Simulation summary

gas-phase fragmentation of the MnCl(CO)₂⁻ anion to Cl⁻ and neutral Mn(CO)₂ by ωB97M-V//ωB97X-D3(BJ) (remark: not checked against measurements; a ground state's spin is unsure; spin-contaminated) => dissociation energy D_0 2.50 eV
the gas-phase dissociation HfI(NMe2)2⁻ → HfI(NMe2) + NMe2⁻ by ωB97M-V//ωB97X-D3(BJ) (remark: not checked against measurements) => dissociation energy D_0 3.96 eV
gas-phase dissociation GeH3(OiPr)⁺ → GeH3 + OiPr⁺ (rearranged) by ωB97M-V//ωB97X-D3(BJ) (remark: not checked against measurements) => dissociation energy D_0 0.06 eV
the gas-phase dissociation BF2(OH2)⁻ (in loosely held pieces) → BF(OH2)⁻ (as loosely held pieces) + F by ωB97M-V//ωB97X-D3(BJ) (remark: not checked against measurements) => dissociation energy D_0 4.27 eV